DFT results

formula  space group  functional  volume [Å³/atom]
NbO2Cl (niobium dioxide chloride)  No. 62  r2SCAN+D4  18.5